Computed values

formula & case & method & remark & IIR per cell (E ⊥ surface) [km/mol] \\
\hline
pristine Si(001)(2×1) & band of the bend of GeH bonded to B, Ge and two Si (2 modes per cell) at the reacting site after the step BH3(g) → BH2* + H* (at the two atoms of one dimer (bare Ge and bare Ge)), 2.4 nm² cell & PBEsol & not checked against measurements; the product may have lower forms & 0.6 \\
OH-terminated α-cristobalite SiO2(101) with 4.9 single Si-OH groups per nm² & band of the bend of OH bonded to Si (the 2nd highest in wavenumber of 3 such; one mode per cell) at the reacting site after the step O-H* + Mo(NtBu)2(NMe2)2 → O-Mo(NtBu)2(NMe2)* + HNMe2, 1.6 nm² cell & rev-vdW-DF2 & not checked against measurements; the product may have lower forms & 0.2 \\